First-principles data

r2SCAN gives Sc<sub>2</sub>SbS [Pnma] a density of 4.58 g/cm³, an energy relative to competing phases of -9 meV atom⁻¹, a cohesion energy of 5.02 eV/atom and a DOS at the Fermi level of 0.36 per eV per atom. r2SCAN gives Ra6ThO8 [Fm-3m] a density of 7.91 g/cm³, an energy relative to competing phases of 25 meV atom⁻¹ and a cohesion energy of 5.34 eV/atom. r2SCAN+rVV10 gives CuSiTe<sub>2</sub> [C2/m] a density of 5.45 g/cm³, an energy relative to competing phases of 91 meV atom⁻¹, a cohesion energy of 3.50 eV/atom and a DOS at the Fermi level of 0.16 per eV per atom. r2SCAN predicts that Pb<sub>2</sub>GeTa<sub>4</sub>O<sub>13</sub> [P2<sub>1</sub>] has a density of 8.00 g/cm³, an energy relative to competing phases of 14 meV atom⁻¹ and a cohesion energy of 6.50 eV/atom. r2SCAN gives ReTeSe [F-43m] a density of 9.58 g/cm³, an energy relative to competing phases of 43 meV atom⁻¹ and a cohesion energy of 4.42 eV/atom. r2SCAN gives ZnIn(AsO<sub>4</sub>)F<sub>2</sub> [Pna2<sub>1</sub>] a density of 5.35 g/cm³, an energy relative to competing phases of 6 meV atom⁻¹ and a cohesion energy of 4.14 eV/atom. r2SCAN+U predicts that Gd<sub>7</sub>Mo<sub>7</sub>O<sub>30</sub> [R-3] has a density of 6.93 g/cm³ and an energy relative to competing phases of 39 meV atom⁻¹. r2SCAN predicts that AgScO2 [R-3m] has a density of 6.12 g/cm³, an energy relative to competing phases of 116 meV atom⁻¹ and a cohesion energy of 5.53 eV/atom.